DFT results

F6 Li2 Sn1 (space group P4_2/mnm) | DFT (r2SCAN) | shear modulus: 30.9 GPa | E: 78.1 GPa | Poisson ratio (ν): 0.26 | density ρ: 4.07 g/cm³ | incompressibility K: 54.9 GPa | universal elastic anisotropy index: 0.64
Hg3 S2 Se1 (space group Cc) | r2SCAN+rVV10 | C46: -6.5 GPa